First-principles data

| Crystal | Symmetry | System | Theory | Ionisation energy by G0W0 [eV] | Electron affinity by G0W0 [eV] |
|---|---|---|---|---|---|
| lead sesquioxide (Pb₂O₃) | No. 31 | (010)-oriented surface | band alignment in G0W0 (on r2SCAN's bands) | 5.87 | 3.83 |